DFT results

At the ωB97M-V//ωB97X-D3(BJ) level, an intermediate in the gas-phase formation of Ni(CH₃)Cl and In(CH₃)₂Cl from NiCl₂ and In(CH₃)₃ via ligand exchange (triplet, with both the old and the new bonds) (remark: not checked against measurements) shows a ΔH_298 with respect to the isolated reactants of -109.0 kJ mol⁻¹.

At the r2SCAN-D4//ωB97X-D3(BJ) level, the gas-phase adduct of ScBr₂I with HI preceding protonolysis to ScBrI₂ and HBr (singlet) (remark: not checked against measurements) shows a ΔH_298 with respect to the isolated reactants of -57.2 kJ mol⁻¹.

At the r2SCAN-D4//ωB97X-D3(BJ) level, the reactant complex of the gas-phase protolysis Al(CH3CH(CH3)O)(CH3)2 + CH3CH2OH → Al(CH3CH2O)(CH3)2 + CH3CH(CH3)OH (singlet) (remark: not checked against measurements) shows a ΔH_298 with respect to the isolated reactants of -88.8 kJ mol⁻¹.

According to PW6B95-D3(BJ)//ωB97X-D3(BJ), the gas-phase adduct of Rh(NH₂)₃F₃ with NH₃ preceding protonolysis to Rh(NH₂)₄F₂ and HF (doublet) (remark: not checked against measurements; spin-contaminated) has a ΔH_298 with respect to the isolated reactants of -47.9 kJ mol⁻¹.

According to r2SCAN-D4//ωB97X-D3(BJ) (ωB97X-V for some structures), the reactant complex of the gas-phase protolysis Ni(tmeda)Cl2 + HN(CH3)2 → Ni(N(CH3)2)(tmeda)Cl + HCl (triplet; tmeda: tetramethylethylenediamine) (remark: not checked against measurements) has a ΔH_298 with respect to the isolated reactants of -74.6 kJ mol⁻¹.

At the PBE0-D3(BJ)//ωB97X-D3(BJ) level, the reactant complex of the gas-phase reaction HfCp2Cl2 + Si(OSiH3)3 → HfCp2Cl + SiCl(OSiH3)3 (doublet; second reactant: a molecular model of an E′ centre, which is a threefold Si with an unpaired electron; surface modeled: silica) (remark: not checked against measurements; strong spin-orbit coupling is left out) shows a ΔH_298 with respect to the isolated reactants of -39.4 kJ mol⁻¹.

According to PW6B95-D3(BJ)//ωB97X-D3(BJ), the reactant complex of the gas-phase insertion Ni(tmeda)Cl2 + SiCl2 → Ni(SiCl3)(tmeda)Cl (triplet; tmeda: tetramethylethylenediamine) (remark: not checked against measurements) has a ΔH_298 with respect to the isolated reactants of -99.5 kJ mol⁻¹.

At the ωB97M-V//ωB97X-D3(BJ) level, the product complex of the gas-phase abstraction SiH(N(CH3)2)3 + F → Si(N(CH3)2)3 + HF (doublet) (remark: not checked against measurements) shows a ΔH_298 with respect to the isolated reactants of -200.3 kJ mol⁻¹.

At the ωB97M-V//ωB97X-D3(BJ) level, the encounter complex for gas-phase conversion of Hf(CH₃O)₄ and Zn(C₂H₅)₂ into Hf(C₂H₅)(CH₃O)₃ and Zn(C₂H₅)(CH₃O) by ligand exchange (singlet) (remark: not checked against measurements) shows a ΔH_298 with respect to the isolated reactants of -43.6 kJ mol⁻¹.

At the r2SCAN-D4//ωB97X-D3(BJ) level, the encounter complex for gas-phase conversion of SiHCl(CH₃)₂ and AlH₃ into SiH₂ClCH₃ and AlH₂(CH₃) by ligand exchange (singlet) (remark: not checked against measurements) shows a ΔH_298 with respect to the isolated reactants of -45.9 kJ mol⁻¹.

According to ωB97M-V//ωB97X-D3(BJ), the reactant complex of the gas-phase abstraction Rh(EtCp)(cod) + CH3 → Rh(cyclo[CH2CH2CHCHCH2CHCHCH])(EtCp) + CH4 (doublet; cod: 1,5-cyclooctadiene) (remark: not checked against measurements) has a ΔH_298 with respect to the isolated reactants of -1.9 kJ mol⁻¹.

At the r2SCAN-D4//ωB97X-D3(BJ) level, the exit-channel complex of the gas-phase SiH₃N(CH₃)₂ + F → SiH₂N(CH₃)₂ + HF abstraction (doublet) (remark: not checked against measurements) shows a ΔH_298 with respect to the isolated reactants of -237.7 kJ mol⁻¹.

At the PW6B95-D3(BJ)//ωB97X-D3(BJ) level, the exit-channel complex of the gas-phase MoO₂F₂ + BCl₃ → MoO₂ClF + BCl₂F ligand exchange (singlet) (remark: not checked against measurements) shows a ΔH_298 with respect to the isolated reactants of -70.4 kJ mol⁻¹.

At the ωB97M-V//ωB97X-D3(BJ) level, the product complex of the gas-phase reaction Mo(MeCp)(CO)2(NO) + SiH(OSiH3)3 → MoH(CO)2(NO) + Si(OSiH3)3(cyclo[C(CH3)CHCHCHCH]) (singlet; second reactant: a molecular model of a hydride; surface modeled: silica) (remark: not checked against measurements) shows a ΔH_298 with respect to the isolated reactants of 130.0 kJ mol⁻¹.

According to PBE0-D3(BJ)//ωB97X-D3(BJ), the reactant complex of the gas-phase addition MoOCl3 + N2H4 → Mo(NH2NH)(OH)Cl3 (doublet) (remark: not checked against measurements) has a ΔH_298 with respect to the isolated reactants of -137.6 kJ mol⁻¹.

At the r2SCAN-D4//ωB97X-D3(BJ) level, an intermediate local minimum on the PES of the gas-phase insertion MoI₄ + SiF₂ → Mo(SiF₂I)I₃ (triplet, with both the old and the new bonds, off the path) (remark: not checked against measurements) shows a ΔH_298 with respect to the isolated reactants of -82.6 kJ mol⁻¹.